DFT results

Crystal & System & Theory & Remark & Result \\
\hline
the gas-phase ion-pair formation e⁻ + BMe2F → BMeF⁺ + CH3⁻ + e⁻ & - & B2GP-PLYP-D3(BJ)//ωB97X-D3(BJ) & not checked against measurements & minimum energy thermochemically required for the reaction at 0 K 11.38 eV \\
nickel at the (11$\bar{2}$2)[1$\bar{1}$00] symmetric tilt grain boundary in hcp ruthenium & one impurity atom per 0.95 nm² & DFT (PBEsol) & only its sign in r2SCAN was checked against measurements & Rice-Wang change in work of separation per solute atom, solute at its most stable site on either fracture surface (negative if embrittling) -0.60 eV \\
reaction SiCH3* → CH3* + Si* on Si-terminated tetragonal MoSi2(112) & - & r2SCAN+rVV10//rev-vdW-DF2 & the same calculation in rev-vdW-DF2 missed its lab check; the surface itself rearranges & E$_{a}$ from the adsorbed reactant 1.13 eV \\
Cl at the Rh(111)/α-quartz SiO$_{2}$(0001) coincidence interface with O-terminated SiO$_{2}$ & substitution at the most compressed Rh site, coverage one solute per 0.81 nm², 13 and 4 surface cells matched, relative rotation 13.9°, SiO$_{2}$ strained -1.5% and -1.5% & DFT (r2SCAN) & not checked against measurements; an idealized interface, with no sites tried inside the SiO2; a lower, rearranged form isn't counted & segregation energy relative to a substitutional site in bulk Rh (negative = favorable segregation) -1.44 eV \\
the reaction Ti(CH3)I3* → TiI3* + CH3* on Al-terminated γ-TiAl(110) & - & harmonic transition-state theory on RPBE//rev-vdW-DF2 & may include the slab's own magnetism & log10 of the forward rate constant in s⁻¹ at 200 °C 9.3; log10 of the forward rate constant in s⁻¹ at 300 °C 10.1; log10 of the forward rate constant in s⁻¹ at 400 °C 10.7; log₁₀(k_−1/s⁻¹), reverse step, per site with θ = 1 for each reacting adsorbate, T = 300 °C 8.0 \\
N on O's site in amorphous In2O3 & at an O site originally bonded to In at 2.04 Å, In at 2.05 Å, In at 2.10 Å & hybrid DFT (HSE06) & a learned potential made the glass; not checked against measurements, and a related check on crystals missed; one site in one model; may include the glass's own relaxation & (1+/1-) thermodynamic transition level above the valence band edge 2.05 eV \\
Pt(MeCp)Me3 adsorbed on bare InP(110) & coverage 0.68 per nm², intact & r2SCAN+rVV10 & partly dissociated, with a bond stretched by over 18% & energy cost of deforming the surface to its adsorbed geometry 0.33 eV; E(adsorbate in adsorbed geometry) − E(relaxed free adsorbate) 1.82 eV; interaction energy of the deformed adsorbate and surface -3.44 eV; E$_{c}$^nl contribution to E$_{ads}$ -0.68 eV \\
a-TiO$_{2}$ (4.1 OH/nm²) & reaction [C4H9O3P]H* + MoO2Cl2 → [C4H9O3P]MoO2Cl* + HCl at a full inhibitor layer of butylphosphonic acid (bound by BuPO3H2 + OH* → PC4H10O3* + H2O; 3.4 per nm²), 1.46 nm² supercell, gas pressure 10 Pa & transition-state theory on r2SCAN+rVV10 & not checked against measurements; from a constrained structure, not a true saddle; one patch of a glass that a learned potential made; the products lie above the transition state; with estimated vibrations & k$_{B}$ T² d ln k/dT for the reaction from the adsorbed state at 400 °C 0.43 eV; log10 of the prefactor of the reaction from the adsorbed state in s⁻¹ at 400 °C 13.2; log10 of the rate constant from the adsorbed state in s⁻¹ at 400 °C 10.0; lg of the reactive collision probability at the surface at 400 °C -5.4 \\